Calculated properties

BaRu2C2 (space group I4/mmm) by MS1 => E_form 0.20 eV per atom
ordered W1.5Mo1.5Ru (space group P-4m2) by PET-OMat-S (machine-learned potential) => E_form 0.23 eV per atom
In4PAsSb2 (space group R3m) by HSE06 hybrid DFT => E_form -0.24 eV per atom
InAt3 (space group C2/m) by r²SCAN+D4 (remark: doubtful: it includes the strain energy of another functional's geometry) => E_form -0.74 eV per atom
LaY2Cd (space group Pmm2) by r2SCAN meta-GGA => E_form -0.11 eV per atom
NaBaSeF (space group P4/nmm) by r²SCAN+D3(BJ)-ATM => E_form -2.66 eV per atom
barium yttrium tantalate (space group C2/m) by MACE-MPA-0 (machine-learned potential) => E_form -3.32 eV per atom
LaYGaAl (space group Amm2) by DFT (PBEsol) => E_form -0.49 eV per atom
TiW2NbC4 (space group Pmm2) by optPBE-vdW => E_form -0.38 eV per atom
Ag2BaGeCl6 (space group R3) by WC => E_form -1.36 eV per atom
K2HgSiS3Se (space group Cm) by HSE06 hybrid DFT => E_form -0.88 eV per atom
WRh3 (space group P6_3/mmc) by r²SCAN+rVV10 => E_form -0.28 eV per atom
MgCr2SnO6 (space group R3) by HSE06 hybrid DFT => E_form -2.22 eV per atom
SbB3O6 (space group C2) by r2SCAN meta-GGA => E_form -2.32 eV per atom
CsTaOBrF3 (space group P1) by SevenNet-l3i5+D3(BJ) (machine-learned potential) => E_form -2.82 eV per atom
SrInS2Cl (space group C2/m) by r²SCAN+SOC (remark: doubtful: it includes the strain energy of another functional's geometry) => E_form -1.59 eV per atom